First-principles data

Heusler InZrAu2 (space group #225)
functional: DFT-PBEsol
compression modulus: 144 GPa

CdBa2Se3 (space group #62)
functional: DFT (r2SCAN)
ΔE_f: -1.9 eV atom⁻¹

Os2Ta2Tb(105) surface (space group #139)
functional: DFT (r2SCAN)
surface energy per unit area: 2.1 J/m2

Be2Ge2AsP3 (space group #5)
functional: hybrid DFT (HSE06)
calculated smallest direct gap: 1.80 eV
calculated band gap with SOC: 1.41 eV
ρ: 3.83 g/cm3
E_compound − E_competing phases: 4 meV/atom

GaZn2AgSe4(102) surface (space group #121)
functional: r2SCAN+rVV10
valence band maximum below the vacuum level: 5.8 eV

LiMg4Sc(PO4)4 (space group P-1)
functional: DFT (r2SCAN)
ΔE_f: -2.9 eV atom⁻¹

Li2B2Se5 (space group #15)
functional: hybrid DFT (HSE06)
calculated energy gap: 2.5 eV

CdPd6Nb(112) surface (space group #123)
functional: DFT (r2SCAN)
surface energy per unit area: 1.6 J/m2